Q: What does r²SCAN+rVV10 give for N₂-for-S substitution in a suspended 2H-MoS₂ monolayer (remark: the same atoms are lower as another defect; not checked against measurements)?
A: The formation energy when neutral (from N2 gas and α-S) is 3.16 eV.